Within GAM, InGa4PAs4 in R3m (at 4 GPa) is found to have a volume of 23.5 Å³/atom. Within SevenNet-l3i5 (machine-learned potential), MgZrO3 in Amm2 is found to have a volume of 14.8 Å³/atom. Nb₃VPt₈ in No. 71 was studied in DFT-r2SCAN, where its volume equals 15.9 Å³/atom. Within DFT-r2SCAN, PtLi₈ in No. 139 (-3.6% equibiaxial strain in (001)) (remark: doubtful) is found to have a volume of 16.5 Å³/atom. GeSe₂ (germanium diselenide) in No. 164 was studied in vdW-DF3-opt1, where its volume equals 22.5 Å³/atom. Mo5W4 in P-3m1 was studied in OFR2, where its volume equals 15.6 Å³/atom. Within DFT-r2SCAN, B₂AsBi in No. 160 is found to have a volume of 17.1 Å³/atom. BeCu₄S₅ in No. 160 (-0.5% equibiaxial strain in (112̄0)) was studied in MACE-MPA-0 (machine-learned potential), where its volume equals 17.2 Å³/atom.